Computed values

DFT-LDA run on hexagonal Zr₅Al₃N (space group P6₃/mcm, No. 193), C_N, substituted fraction x = 1/4 finished: average DOS within approximately ±0.4 eV of the Fermi level = 0.737 states/eV per atom
SOGGA11 run on orthorhombic Sc₄Ag₂MgCu (space group Amm2, No. 38) finished: average DOS within approximately ±0.4 eV of the Fermi level = 0.877 states/eV per atom
r2SCAN meta-GGA run on trigonal Ca₃Au₂Zn₂Sb₄ (space group P3̄m1, No. 164), Ba_Ca (12-fold site), substituted fraction x = 1/9 finished: average DOS within approximately ±0.4 eV of the Fermi level = 0.130 states/eV per atom
r2SCAN meta-GGA run on tetragonal Nb₅Pd₄As₄ (space group I4/m, No. 87) finished: average DOS within approximately ±0.4 eV of the Fermi level = 0.459 states/eV per atom
optB86b-vdW run on Co8NiAg (space group P3m1) finished: average DOS within approximately ±0.4 eV of the Fermi level = 0.947 states/eV per atom, spin polarization near the Fermi level = -58.46 %, maximum spin magnetic moment on a single atom = 1.649 μB
rev-vdW-DF2 run on Hf2NbWC4 (space group P-1), Mo substituting for Nb, 1 in 4 finished: average DOS within approximately ±0.4 eV of the Fermi level = 0.297 states/eV per atom
OFR2 run on Mg3RhPt2 (space group P-3m1), neutral Pt vacancy (site 2 of 3), 48-atom cell finished: average DOS within approximately ±0.4 eV of the Fermi level = 0.281 states/eV per atom
r2SCAN meta-GGA run on Fe3Ge (space group Pm-3m), Cr substituting for Fe, 1 in 24 finished: average DOS within approximately ±0.4 eV of the Fermi level = 0.455 states/eV per atom, spin polarization near the Fermi level = -4.88 %, total spin moment per cell = 59.98 μB, maximum spin magnetic moment on a single atom = 2.748 μB
optB86b-vdW run on hexagonal Nb₄AlC₂As (space group P6̄m2, No. 187), Al_As⁰, 32-atom simulation cell finished: average DOS within approximately ±0.4 eV of the Fermi level = 0.375 states/eV per atom
r2SCAN meta-GGA run on Ba5SrMg4 (space group P4/mmm), Sn substituting for Mg (site 1 of 2), 1 in 16 finished: average DOS within approximately ±0.4 eV of the Fermi level = 0.992 states/eV per atom
HSE06 hybrid DFT run on orthorhombic LaPt₄Zn (space group Cmmm, No. 65), Al_Zn, substituted fraction x = 1/6 finished: average DOS within approximately ±0.4 eV of the Fermi level = 0.318 states/eV per atom
HSE06 hybrid DFT run on tetragonal BaCa₆Mg₂ (space group P4/mmm, No. 123), Xeᵢ⁰, 36-atom simulation cell finished: average DOS within approximately ±0.4 eV of the Fermi level = 0.887 states/eV per atom